Relaxed structures from a DFT study of the gas-phase protolysis Cu(hfac)(vtms) + H2O2 → Cu(vtms)(OOH) + Hhfac; Hhfac: hexafluoroacetylacetone (enol), hfac: hexafluoroacetylacetonate, vtms: vinyltrimethylsilane, SiC5H12

They can include metastable forms and fragments. Learned potentials proposed many of the starting structures.

A free molecule (5 C, 1 Cu, 13 H, 2 O and 1 Si atoms, singlet), relaxed in ωB97X-D3(BJ):
22
pbc="F F F"
Cu 0.308 2.112 -0.216
C 1.198 1.15 -1.794
H 1.977 1.78 -2.24
H 0.328 0.946 -2.431
C 1.401 0.459 -0.62
H 2.374 0.593 -0.126
Si 0.207 -0.816 0.108
C -1.431 -0.658 -0.772
H -2.128 -1.424 -0.395
H -1.34 -0.8 -1.861
H -1.887 0.327 -0.575
C 0.958 -2.511 -0.149
H 1.089 -2.732 -1.22
H 1.943 -2.59 0.338
H 0.307 -3.29 0.281
C 0.015 -0.434 1.923
H -0.482 0.54 2.066
H 0.991 -0.405 2.435
H -0.601 -1.204 2.414
O -0.695 3.209 0.834
O -1.963 2.5 0.959
H -2.57 3.247 1.04

The reactants' complex (10 C, 1 Cu, 6 F, 15 H, 4 O and 1 Si atoms, singlet), relaxed in ωB97X-D3(BJ):
37
pbc="F F F"
Cu -0.824 0.082 0.757
C -2.73 0.365 0.097
H -3.329 0.732 0.938
H -3.013 -0.62 -0.294
C -1.863 1.192 -0.591
H -1.776 2.227 -0.233
Si -1.062 0.752 -2.235
C -2.263 1.181 -3.606
H -2.519 2.252 -3.587
H -3.199 0.608 -3.506
H -1.828 0.955 -4.593
C -0.696 -1.085 -2.259
H -0.304 -1.381 -3.245
H 0.062 -1.352 -1.506
H -1.598 -1.688 -2.067
C 0.508 1.744 -2.411
H 0.308 2.822 -2.292
H 1.248 1.446 -1.653
H 0.957 1.593 -3.406
O 1.168 0.307 0.614
C 1.987 -0.477 1.166
C 1.727 -1.579 1.981
H 2.567 -2.153 2.366
C 0.419 -1.963 2.35
O -0.667 -1.446 2.02
C 0.258 -3.164 3.316
F -0.217 -2.732 4.498
F -0.611 -4.052 2.815
F 1.415 -3.808 3.55
C 3.458 -0.117 0.855
F 3.691 -0.243 -0.463
F 3.695 1.162 1.196
F 4.344 -0.886 1.505
O -0.537 2.141 2.22
H -0.185 2.144 3.123
O 0.454 2.881 1.506
H 0.953 2.159 1.073
